With r²SCAN, we obtain for CdI2-type TiTe₂ a density ρ of 5.82 g cm⁻³, an energy relative to competing phases of -36 meV/atom, a cohesive energy per atom of 3.90 eV per atom and a DOS at the Fermi level of 0.39 per eV per atom. Experimentally, it has a density of 6.34 g/cm³ (hexagonal) and a cohesive energy of 3.84 eV per atom (heats of formation). Calculations on cubic Ca₆MnO₈ (calcium manganese oxide) in No. 225 with r²SCAN yield a density ρ of 3.42 g cm⁻³, an energy relative to competing phases of 24 meV/atom and a cohesive energy per atom of 5.57 eV per atom. With r²SCAN, we obtain for trigonal Sc₃Sb₂Te in No. 164 a density ρ of 5.49 g cm⁻³, an energy relative to competing phases of 21 meV/atom, a cohesive energy per atom of 4.45 eV per atom and a DOS at the Fermi level of 0.36 per eV per atom. Calculations on Hg3TeSe2 in Cc with r²SCAN yield a density ρ of 7.81 g cm⁻³, an energy relative to competing phases of 9 meV/atom, a cohesive energy per atom of 1.68 eV per atom and a DOS at the Fermi level of 0.01 per eV per atom. With rev-vdW-DF2, we obtain for rhombohedral AlS (aluminum sulfide) in No. 160 a density ρ of 2.25 g cm⁻³ and an energy relative to competing phases of 21 meV/atom. With r2SCAN+rVV10, we obtain for Ag2TeS3 in Cc a density ρ of 5.39 g cm⁻³, an energy relative to competing phases of -5 meV/atom and a cohesive energy per atom of 3.10 eV per atom. With r²SCAN, we obtain for cubic La₃Cu₃Sb₄ (lanthanum copper antimonide) in No. 220 a density ρ of 7.52 g cm⁻³, an energy relative to competing phases of -6 meV/atom and a cohesive energy per atom of 4.31 eV per atom. Calculations on orthorhombic Cu₈Cd₃Sn₄MoTe₈Se₈ in No. 44 with r2SCANh yield a density ρ of 5.90 g cm⁻³ and an energy relative to competing phases of 96 meV/atom. Calculations on rhombohedral Hg₃In₂Se₅S in No. 146 with r2SCAN+rVV10 yield a density ρ of 6.77 g cm⁻³, an energy relative to competing phases of 34 meV/atom and a cohesive energy per atom of 2.61 eV per atom. With r²SCAN, we obtain for tr6-CaSi₂ a density ρ of 2.44 g cm⁻³, an energy relative to competing phases of -16 meV/atom, a cohesive energy per atom of 4.24 eV per atom and a DOS at the Fermi level of 0.15 per eV per atom. When it is measured, the density is 2.5 g/cm³ (C12). With r²SCAN, we obtain for hexagonal Ba₂CrNbO₆ (barium chromium niobium oxide) in No. 194 a density ρ of 6.37 g cm⁻³, an energy relative to competing phases of -64 meV/atom and a cohesive energy per atom of 6.16 eV per atom. Calculations on NbRu in P4/mmm with r²SCAN yield a density ρ of 10.21 g cm⁻³, an energy relative to competing phases of 81 meV/atom, a cohesive energy per atom of 6.57 eV per atom and a DOS at the Fermi level of 1.12 per eV per atom. Calculations on tetragonal Ag₄TeS₅ in No. 87 with r2SCAN+rVV10 yield a density ρ of 6.26 g cm⁻³, an energy relative to competing phases of 31 meV/atom, a cohesive energy per atom of 3.10 eV per atom and a DOS at the Fermi level of 0.42 per eV per atom. With r²SCAN, we obtain for orthorhombic NaLa(CO₃)₂ in No. 26 a density ρ of 3.91 g cm⁻³, an energy relative to competing phases of -35 meV/atom and a cohesive energy per atom of 6.04 eV per atom. With r²SCAN, we obtain for As2O5 in P212121 a density ρ of 4.45 g cm⁻³, an energy relative to competing phases of -141 meV/atom and a cohesive energy per atom of 4.01 eV per atom. Measurements on it find a cohesive energy of 4.0329 eV per atom (0 K). Measurements on As2O5 (phase not stated) find a density of 4.32 g/cm³ (described as amorphous powder). Calculations on tetragonal Ta₆₃MoN₆₄ (tantalum molybdenum nitride) in No. 139 with r²SCAN yield a density ρ of 14.96 g cm⁻³, an energy relative to competing phases of 367 meV/atom, a cohesive energy per atom of 7.33 eV per atom and a DOS at the Fermi level of 0.27 per eV per atom. With r²SCAN, we obtain for triclinic Rb₂U₃O₈(TeO₃)₂ in No. 2 a density ρ of 5.96 g cm⁻³, an energy relative to competing phases of -21 meV/atom and a cohesive energy per atom of 5.53 eV per atom. Calculations on monoclinic MgFeP₄O₁₂ in No. 15 with r2SCAN+U yield a density ρ of 3.05 g cm⁻³ and an energy relative to competing phases of -3 meV/atom. With r²SCAN, we obtain for tetragonal Ca₂AlO₃I in No. 129 a density ρ of 4.12 g cm⁻³, an energy relative to competing phases of 41 meV/atom and a cohesive energy per atom of 5.46 eV per atom. Calculations on monoclinic Bi₂InS₄Cl in No. 12 with r2SCAN+rVV10 yield a density ρ of 6.23 g cm⁻³, an energy relative to competing phases of -17 meV/atom and a cohesive energy per atom of 3.39 eV per atom. Calculations on cubic Ag₂₆MgF₂₇ (silver magnesium fluoride) in No. 225 with r²SCAN yield a density ρ of 6.98 g cm⁻³, an energy relative to competing phases of 32 meV/atom, a cohesive energy per atom of 3.10 eV per atom and a DOS at the Fermi level of 0.04 per eV per atom. With r²SCAN, we obtain for trigonal Y₃BiSe₂ (yttrium bismuth selenide) in No. 164 a density ρ of 6.67 g cm⁻³, an energy relative to competing phases of 23 meV/atom, a cohesive energy per atom of 4.98 eV per atom and a DOS at the Fermi level of 0.39 per eV per atom. Calculations on LiSnP in P63mc with r2SCAN+rVV10 yield a density ρ of 3.65 g cm⁻³, an energy relative to competing phases of 100 meV/atom and a cohesive energy per atom of 3.19 eV per atom. Calculations on orthorhombic Zr-Zn-Al compound Zr₂Zn₃Al in No. 25 with r2SCAN+rVV10 yield a density ρ of 6.58 g cm⁻³, an energy relative to competing phases of 15 meV/atom, a cohesive energy per atom of 3.89 eV per atom and a DOS at the Fermi level of 0.46 per eV per atom. Calculations on monoclinic OsPdSb₆ (osmium palladium antimonide) in No. 12 with r²SCAN yield a density ρ of 8.26 g cm⁻³, an energy relative to competing phases of -54 meV/atom, a cohesive energy per atom of 3.64 eV per atom and a DOS at the Fermi level of 0.01 per eV per atom. Calculations on NaCl-type ThP with r²SCAN yield a density ρ of 8.65 g cm⁻³, a cohesive energy per atom of 6.40 eV per atom and a DOS at the Fermi level of 0.60 per eV per atom. As measured, it has a density of 8.81 g/cm³ (cubic) and a cohesive energy of 1270 kJ/mol (heats of formation). Calculations on TaMn₂ Laves phase (no spin) with r²SCAN yield a density ρ of 12.54 g cm⁻³, a cohesive energy per atom of 4.71 eV per atom and a DOS at the Fermi level of 1.564 per eV per atom. Calculations on Nd2Mo3O12 in C2/c with r²SCAN yield a density ρ of 5.16 g cm⁻³ and an energy relative to competing phases of -23 meV/atom. When it is measured, the density is 5.14 g/cm³. Calculations on orthorhombic Ni₃GeS in No. 26 with r²SCAN yield a density ρ of 6.91 g cm⁻³, an energy relative to competing phases of 40 meV/atom, a cohesive energy per atom of 4.47 eV per atom and a DOS at the Fermi level of 0.49 per eV per atom. Calculations on Ir3Si2 in Pnma with r²SCAN yield a density ρ of 14.29 g cm⁻³, an energy relative to competing phases of 273 meV/atom, a cohesive energy per atom of 6.55 eV per atom and a DOS at the Fermi level of 0.52 per eV per atom. Experiment gives Ir3Si2 (hexagonal, P63/mmc) a density of 15.22 g/cm³. With r²SCAN, we obtain for tetragonal Fe-Co-Pt compound FeCoPt₂ in No. 123 a density ρ of 15.38 g cm⁻³, an energy relative to competing phases of 54 meV/atom, a cohesive energy per atom of 5.43 eV per atom and a DOS at the Fermi level of 0.65 per eV per atom. Calculations on monoclinic LiGaI₃ (lithium gallium iodide) in No. 11 with r2SCAN+rVV10 yield a density ρ of 4.52 g cm⁻³, an energy relative to competing phases of -22 meV/atom and a cohesive energy per atom of 2.68 eV per atom.